Calculated properties

Within r2SCAN ΔSCF, a Ga atom (neighbours O at 1.86, 1.87, 1.90 and 1.99 Å; nearest metal Zn at 3.14 Å) in amorphous In-Ga-Zn oxide (In:Ga:Zn = 3:1:1) (defect-free, quenched sample 8) (remark: not checked against measurements; a learned potential made the glass) is found to have a core-level Ga 2p binding-energy shift (relative to its element's mean in the defect-free film) of -0.01 eV.
Within HSE06 ΔSCF on r2SCAN geometries, a Ga atom (neighbours O at 1.86, 1.86 and 1.87 Å; H at 1.56 Å; nearest metal Ga at 2.96 Å; 1.56 Å from the defect) at an O vacancy holding one H (charge +1; as H on metal; the missing O was bonded to 3 Ga; nearest metals Ga at 1.9 Å, Ga at 2.2 Å, Ga at 2.2 Å, Ga at 3.2 Å and Ga at 3.4 Å) in amorphous Ga2O3 (remark: not checked against measurements; a learned potential made the glass; without the cell's charged background, about 0.2 eV higher per unit of positive charge) is found to have a core-level Ga 2p binding-energy shift (relative to its element's mean in the defect-free film) of 0.11 eV.
Within HSE06 ΔSCF on r2SCAN geometries, a Ga atom (neighbours O at 1.84, 1.95, 1.99 and 2.02 Å; H at 1.71 Å; nearest metal Ga at 2.97 Å; 1.71 Å from the defect) at an O vacancy holding one H (charge +1; as H on metal; the missing O was bonded to 3 In and 1 Ga; nearest metals Ga at 1.9 Å, In at 2.1 Å, In at 2.3 Å, In at 2.7 Å and In at 3.6 Å) in amorphous In-Ga oxide (In:Ga = 1:2) (remark: not checked against measurements; a learned potential made the glass; without the cell's charged background, about 0.2 eV higher per unit of positive charge) is found to have a core-level Ga 2p binding-energy shift (relative to its element's mean in the defect-free film) of 0.45 eV.
Within r2SCAN ΔSCF, a Ga atom (neighbours O at 1.83, 1.88 and 1.94 Å; H at 1.56 Å; nearest metal Zn at 3.02 Å; 1.56 Å from the defect) at an O vacancy with one H 2.7 Å away (charge -1; as H on metal; the missing O was bonded to 1 Ga and 2 Zn; the metals nearest to the vacant site are Ga at 1.4 Å, Zn at 1.8 Å, Ga at 2.9 Å, Zn at 3.4 Å and Ga at 3.7 Å) in low-density amorphous InGaZnO4 (5.53 g/cm³) (remark: not checked against measurements; a learned potential made the glass; metals trap two of the electrons, and in HSE06 such forms are almost never as stable as charge +1; without the cell's charged background, about 0.2 eV higher per unit of positive charge) is found to have a core-level Ga 2p binding-energy shift (relative to its element's mean in the defect-free film) of -0.14 eV.
Within LAK ΔSCF on r2SCAN geometries, a Ga atom (neighbours O at 1.82, 1.83 and 1.93 Å; H at 1.63 Å; nearest metal Ga at 3.05 Å; 1.63 Å from the defect) at an O vacancy holding one H (charge +1; as H on metal; the missing O was bonded to 1 Ga and 2 Zn; nearest metals Ga at 1.7 Å, Zn at 2.0 Å, Zn at 2.2 Å, Zn at 2.9 Å and Zn at 3.8 Å) in Ga-Zn-O in the amorphous phase (Ga:Zn at. ratio 1:1) (remark: not checked against measurements; a learned potential made the glass; without the cell's charged background, about 0.2 eV higher per unit of positive charge) is found to have a core-level Ga 2p binding-energy shift (relative to its element's mean in the defect-free film) of 0.47 eV.
Within HSE06 ΔSCF on r2SCAN geometries, Ga on As's site next to interstitial Li in zinc-blende GaAs (space group F-43m) (charge -1, atom: Ga with 4 Ga at 2.34 to 2.41 Å and 1 Li at 2.43 Å, part of the defect) (remark: such values missed their lab check, which had only other elements; one k-point can split like atoms by about 0.3 eV) is found to have a core-level Ga 2p binding-energy shift (relative to the perfect crystal) of -1.86 eV.
Within PBEsol ΔSCF on HSE06 geometries, a Ga atom (bonded to 3 N at 1.88 to 1.89 Å; 2.4 Å from the defect's centre; 1.2 Å into the GaN from the interface at the Ga face (0001) of GaN) at an O vacancy (charge +2; 1.1 Å into the amorphous Al2O3 from the interface at the Ga face (0001) of GaN) in a stack of Al2O3/GaN(0001) stack (remark: atoms' shifts narrowly missed their lab check; one small model of the interface; the glass has partly ordered; includes a wider rearrangement of the stack) is found to have a core-level Ga 2p binding-energy shift (relative to the same atom without the defect) of 1.00 eV, an initial-state part of the Ga 2p shift (relative to the same atom without the defect) of 1.24 eV and a final-state (screening) part of the Ga 2p shift (relative to the same atom without the defect) of -0.24 eV.
A Ga atom (neighbours O at 1.91, 1.92, 1.94 and 2.02 Å; H at 1.60 Å; nearest metal Ga at 2.93 Å; 1.6 Å from the defect) at an O vacancy holding one H (charge -1; as H on metal; the missing O was bonded to 1 In and 2 Ga; nearest metals Ga at 1.7 Å, Ga at 2.1 Å, Ga at 2.5 Å, In at 3.2 Å and In at 3.4 Å) in non-crystalline In–Ga–Zn oxide with [In]:[Ga]:[Zn] = 1:2:1 was studied in HSE06 ΔSCF on r2SCAN geometries (remark: not checked against measurements; a learned potential made the glass; metals trap two of the electrons, and in HSE06 such forms are almost never as stable as charge +1; includes a lasting rearrangement of the glass; without the cell's charged background, about 0.2 eV higher per unit of positive charge), where its core-level Ga 2p binding-energy shift (relative to its element's mean in the defect-free film) equals -0.42 eV.
A Ga atom (with a share of the trapped electrons; neighbours O at 1.84, 1.97 and 1.98 Å; nearest metal Ga at 2.41 Å; 3.88 Å from the defect) at interstitial H (charge -1; as a hydroxyl; nearest metals Ga at 2.4 Å, Ga at 2.6 Å, Ga at 2.7 Å, Zn at 3.0 Å and Ga at 3.2 Å) in Ga-Zn-O in the amorphous phase (Ga:Zn at. ratio 5:1) was studied in HSE06 ΔSCF on r2SCAN geometries (remark: not checked against measurements; a learned potential made the glass; metals trap two of the electrons; without the cell's charged background, about 0.2 eV higher per unit of positive charge), where its core-level Ga 2p binding-energy shift (relative to its element's mean in the defect-free film) equals -0.54 eV.
A Ga atom (bonded to 3 N at 1.85 to 1.88 Å; 2.4 Å from the defect's centre; 3.3 Å into the GaN from the interface) at an N vacancy (charge +3; 4.4 Å into the GaN from the interface) in a stack of SiO2/GaN(1-100) stack was studied in HSE06 ΔSCF (remark: atoms' shifts narrowly missed their lab check; one small model of the interface), where its core-level Ga 2p binding-energy shift (relative to the mean line inside the GaN without the defect) equals 2.20 eV.
A Ga atom (bonded to 1 O at 1.84 Å, 1 F at 1.87 Å and 2 As at 2.45 to 2.54 Å; bonded to the added F; 0.6 Å into the In0.5Ga0.5As from the interface) at a Ga dangling bond (backed by two As and one O) with added F (charge 0; at the interface) in a stack of Al2O3 on the cation-terminated In0.5Ga0.5As(001) surface was studied in HSE06 ΔSCF (remark: atoms' shifts narrowly missed their lab check; one small model of the interface; the alloy is an ordered stand-in), where its core-level Ga 2p binding-energy shift (relative to the mean line inside the In0.5Ga0.5As without the defect) equals 0.06 eV.
A Ga atom (bonded to 3 N at 1.88 Å and 1 H at 1.93 Å; bonded to the added H; 1.7 Å into the GaN from the interface at the Ga face (0001) of GaN) at interstitial H (charge +1; 0.2 Å into the Al0.25Ga0.75N from the interface at the Ga face (0001) of GaN) in a stack of fully strained Al0.25Ga0.75N on (0001) GaN was studied in PBEsol ΔSCF on HSE06 geometries (remark: atoms' shifts narrowly missed their lab check; one small model of the interface; the alloy is an ordered stand-in), where its core-level Ga 2p binding-energy shift (relative to the same atom without the defect) equals 1.06 eV, its initial-state part of the Ga 2p shift (relative to the same atom without the defect) equals 1.21 eV and its final-state (screening) part of the Ga 2p shift (relative to the same atom without the defect) equals -0.15 eV.
A nearest-neighbor V_Ga–V_P pair in zinc-blende gallium(III) phosphide (space group No. 216) (charge 0, atom: Ga with 3 P at 2.29 to 2.31 Å, 2.9 Å from the defect) was studied in PBEsol ΔSCF on r2SCAN geometries (remark: such values missed their lab check, which had only other elements; one k-point can split like atoms by about 0.3 eV; less sure, as charge may have moved towards the hole), where its core-level Ga 2p binding-energy shift (relative to the perfect crystal) equals 0.63 eV.
Within HSE06 ΔSCF on r2SCAN geometries, a Ga atom (neighbours O at 1.79, 1.80, 1.83 and 1.95 Å; nearest metal In at 3.02 Å; 2.36 Å from the defect) at interstitial H (charge +1; as a hydroxyl; nearest metals Ga at 2.4 Å, In at 2.5 Å, In at 2.8 Å, In at 2.9 Å and In at 3.0 Å) in non-crystalline In–Ga–Zn oxide with [In]:[Ga]:[Zn] = 3:2:1 (remark: not checked against measurements; a learned potential made the glass; without the cell's charged background, about 0.2 eV higher per unit of positive charge) is found to have a core-level Ga 2p binding-energy shift (relative to its element's mean in the defect-free film) of 0.29 eV.
Within r2SCAN ΔSCF on HSE06 geometries, a Ga atom (bonded to 3 N at 1.85 to 1.99 Å; 1.9 Å from the defect's centre; 1.4 Å into the Al0.25Ga0.75N from the interface at the N face (000-1) of Al0.25Ga0.75N) at an N vacancy (charge +1; 0.8 Å into the Al0.25Ga0.75N from the interface at the N face (000-1) of Al0.25Ga0.75N) in a stack of Al0.25Ga0.75N capped with Si3N4 on its polar surfaces (remark: atoms' shifts narrowly missed their lab check; one small model of the interface) is found to have a core-level Ga 2p binding-energy shift (relative to the mean line inside the Al0.25Ga0.75N without the defect) of 0.48 eV.
Within r2SCAN ΔSCF, a Ga atom (with a share of the trapped electrons; neighbours O at 1.95, 1.97 and 2.03 Å; nearest metal Zn at 2.41 Å; 1.56 Å from the defect) at an O vacancy (charge 0; the missing O was bonded to 2 Ga and 1 Zn; nearest metals Zn at 1.3 Å, Ga at 1.6 Å, Ga at 2.8 Å, Ga at 3.2 Å and Ga at 3.5 Å) in Ga-Zn-O in the amorphous phase (Ga:Zn at. ratio 2:1) (remark: not checked against measurements; a learned potential made the glass; includes a lasting rearrangement of the glass) is found to have a core-level Ga 2p binding-energy shift (relative to its element's mean in the defect-free film) of -0.03 eV.
Within LAK ΔSCF on r2SCAN geometries, a Ga atom (neighbours O at 1.85, 1.87, 1.91, 1.97 and 2.09 Å; nearest metal Ga at 2.87 Å) in In-Ga-O in the amorphous phase (In:Ga at. ratio 1:5) (quenched structure 3, no defects) (remark: not checked against measurements; a learned potential made the glass) is found to have a core-level Ga 2p binding-energy shift (relative to its element's mean in the defect-free film) of -0.08 eV.
Within LAK ΔSCF on r2SCAN geometries, a Ga atom (with a share of the trapped electrons; neighbours O at 1.94, 1.95, 1.97 and 2.19 Å; nearest metal In at 2.81 Å; 1.69 Å from the defect) at an O vacancy with one H 2.6 Å away (charge -1; as H on metal; the missing O was bonded to 3 In and 1 Zn; the metals nearest to the vacant site are Ga at 1.7 Å, In at 1.7 Å, In at 2.5 Å, In at 2.9 Å and Zn at 3.2 Å) in amorphous In-Ga-Zn oxide (In:Ga:Zn = 4:1:1) (remark: not checked against measurements; a learned potential made the glass; metals trap two of the electrons, and in HSE06 such forms are almost never as stable as charge +1; without the cell's charged background, about 0.2 eV higher per unit of positive charge) is found to have a core-level Ga 2p binding-energy shift (relative to its element's mean in the defect-free film) of -0.45 eV.
Within LAK ΔSCF on r2SCAN geometries, the metal atom (of those within 4 Å) whose 1s level changes most at an O vacancy (charge +2) in non-crystalline In–Ga–Zn oxide with [In]:[Ga]:[Zn] = 1:4:1 (remark: not checked against measurements; a learned potential made the glass; without the cell's charged background, about 0.2 eV higher per unit of positive charge; most sites include a lasting rearrangement of the glass) is found to have a core-level Ga 2p binding-energy shift (relative to its element's mean in the defect-free film, mean over 21 sites where that is Ga) of 0.40 eV, a core-level Ga 2p binding-energy shift (relative to its element's mean in the defect-free film, lowest of 21 sites where that is Ga) of -0.67 eV, a core-level Ga 2p binding-energy shift (relative to its element's mean in the defect-free film, highest of 21 sites where that is Ga) of 1.34 eV, a core-level Ga 2p binding-energy shift (relative to its element's mean in the defect-free film, mean over the 16 sites where it's bonded to 4 O) of 0.40 eV, a core-level Ga 2p binding-energy shift (relative to its element's mean in the defect-free film, mean over the 4 sites where it's bonded to 5 O) of 0.15 eV and a core-level Zn 2p binding-energy shift (relative to its element's mean in the defect-free film, mean over 8 sites where that is Zn) of 0.45 eV.